{"formula": "Fe2IrB", "sg": "Cmcm", "xc": "r²SCAN", "first-neighbor distance r(Fe–B) [Å]": 2.12, "first-neighbor distance r(Ir–B) [Å]": 2.17}
{"formula": "CoIr3", "sg": "R-3m", "xc": "r²SCAN", "first-neighbor distance r(Co–Ir) [Å]": 2.59, "NN Ir–Ir separation [Å]": 2.69}
{"formula": "Ca2Ir2GaSn3", "sg": "Cm", "xc": "r²SCAN", "free-carrier plasma energy without interband screening [eV]": 4.30, "minimum unscreened plasma energy over polarizations [eV]": 3.49, "lowest plasmon frequency [eV]": 15.08, "total solar absorptance of an opaque surface [%]": 46, "visible light transmission (VLT) through a 10 nm film [%]": 33, "spectral width of the hyperbolic regime [eV]": 0.00}
{"formula": "Ir2Ga", "sg": "Cmc21", "xc": "r²SCAN", "electron occupation of the 5d subshell per iridium atom": 7.9, "band center ε_5d − EF of occupied Ir states [eV]": -3.44, "electron occupation of the 4s subshell per gallium atom": 1.0, "band center ε_4s − EF of occupied Ga states [eV]": -8.14, "electron occupation of the 4p subshell per gallium atom": 2.2, "band center ε_4p − EF of occupied Ga states [eV]": -5.04}